Calculated properties

α-cristobalite SiO2(101) with 4.9 single silanols per nm², band of the symmetric N-C stretch of CH3 bonded to N (3 modes per cell) at the reacting site before the step O-Mo(NMe2)3* → O-MoH(NMe2)2* + MeN=CH2 (earlier: Mo(NMe2)4 binds at O-H and loses NMe2 as HNMe2), 1.6 nm² cell
functional: DFT-PBEsol
average interatomic distance in the bonds that stretch: 1.459 Å